Calculated properties

At the rev-vdW-DF2 level, AlH3(N(CH3)3) adsorbed on Al-terminated Al3Ta(110) precovered with 17.9 Ta per nm² (1.4 nm² cell) (remark: a bond is so stretched that an adsorbate may be little more than its pieces; an adsorbed state may be short-lived; it may split as it lands) shows a shortest Al-Ta distance (adsorbate Al, surface Ta) of 2.73 angstrom, a shortest H-Ta distance (adsorbate H, surface Ta) of 1.92 angstrom, an aluminum–nitrogen bond length in the adsorbate of 2.09 angstrom, a carbon–nitrogen bond length in the adsorbate of 1.49 angstrom and a max. Al-H bond length (adsorbate) of 1.80 angstrom.